DFT results

When MgZn2InGaO6 [Pm] is calculated with LDA, the harmonic mean of the directional hole effective masses is 0.924 m0 and the energy of mixing ΔE_mix (reference states: MgZn2In2O6 and MgZn2Ga2O6, both in space group R3m) is 1.428 meV atom⁻¹.

When intermetallic Mg4La2PdPt [Amm2] is calculated with SevenNet-l3i5 (machine-learned potential), the average volume per atom is 23.8 Å^3/atom.

When La2Ir4GeSi3 [P-4m2] is calculated with HSE06, the N(E) within ~0.4 eV of E_F is 0.406 states/eV per atom.

We ran PBEsol on Hf replacing Zr in ordered Zr3In0.5Al0.5 [Pm-3] (1 in 24) and found that its unit cell dimension a is 5.525 Å, its average distance from the dopant site to its 14 nearest neighbors is 3.205 Å and its relative change in mean atomic volume is -0.108 %.

We ran MACE-MPA-0 (machine-learned potential) on Cu replacing Rh in intermetallic MgScRhZn [F-43m] (1 in 8) and found that its substitution energy E_sub is 0.92 eV.

When a (110)-oriented surface of AgCl (silver(I) chloride) [P42/mnm] (22.5 Å film) is calculated with HISS (remark: doubtful: the cells may differ in a second way, such as a distortion that only some of them made, so their differences needn't come from the stated change), the computed E_g (direct) is 3.144 eV. In experiments on bulk AgCl (phase not stated), the smallest direct gap is 5.46 eV (4.2 K, exciton peak plus binding energy, optical absorption).

When a (001)-oriented surface of Ti2Ge (titanium germanide) [I4/mmm] (21.4 Å film) is calculated with r²SCAN+SOC, the WF is 3.62 eV.

We ran r²SCAN+SOC on the intermetallic YScIr(001) surface [Pnma] (12.8 Å film) and found that its N(E) within ~0.2 eV of E_F is 0.854 states/eV per atom.

We ran AM05 on a neutral Cu-on-P antisite in SrCuP [P-6m2] (24-atom cell) and found that its N(E) within ~0.4 eV of E_F is 0.351 states/eV per atom.

When the intermetallic Ti3In(111) surface [Pm-3m] (9.5 Å film) is calculated with PBEsol, the WF is 4.43 eV.

We ran LDA on Ga replacing Zn in intermetallic BaLaAu2Zn2 [P-3m1] (25% Ga) and found that its N(E) within ~0.4 eV of E_F is 0.740 states/eV per atom.

When HgGa2Te2Se2 [P1] is calculated with SCAN (remark: doubtful: it includes the strain energy of another functional's geometry), the ΔH_f is -0.43 eV atom⁻¹.

We ran PBEsol on Fe8Si [I4/mmm] (remark: doubtful) and found that its lowest q = 0 optical phonon frequency ν_opt (minus sign if imaginary) is 180.4 cm^-1.

We ran HSE06 on Hf replacing Nb (next to 1 As and 5 P) in ordered NbAs0.5P0.5 [Pc] (1 in 16) and found that its computed largest energy gap near the Fermi level is 0.242 eV.

We ran r2SCAN on the (11-20) surface of Li6AsSb [P-6m2] (4.5 Å film) and found that its electron affinity (EA) is 2.21 eV.

We ran r²SCAN+rVV10 on Au replacing Ni in Rb2Co2NiS4 (rubidium cobalt nickel sulfide) [Fmmm] (1 in 4) and found that its computed largest energy gap near the Fermi level is 0.289 eV and its computed HOMO-LUMO gap is 0.289 eV.